Computed values

crystal & functional & remark & ε(0) \\
\hline
zirconium aluminum lanthanum oxide glass (Zr$_{0.83}$Al$_{0.11}$La$_{0.06}$O$_{1.915}$) & r2SCAN meta-GGA & a learned potential made the glass & 22.8 \\
silicon boron titanium oxide glass (B/(Si+B+Ti) = 0.29, Ti/(Si+B+Ti) = 0.18) & r2SCAN meta-GGA & a learned potential made the glass & 4.61 \\
amorphous Hf70Ti30 oxide & r2SCAN meta-GGA & a learned potential made the glass & 20.5 \\
Se-Sb-As glass (20 at.% Sb and 17 at.% As, balance Se) & r2SCAN meta-GGA & a learned potential made the glass & 18.0 \\
Se-Ge-As glass (6 at.% Ge and 5 at.% As, balance Se) & r2SCAN meta-GGA & a learned potential made the glass & 8.64 \\
Ge-Te-As-Se glass (24 at.% Te, 17 at.% As and 13 at.% Se, balance Ge) & r2SCAN meta-GGA & a learned potential made the glass & 22.2 \\
GeSi$_5$Se$_4$ glass & r2SCAN meta-GGA & a learned potential made the glass & 9.62 \\
ZTO glass (Sn:Zn = 62:38) & r2SCAN meta-GGA & a learned potential made the glass & 15.5 \\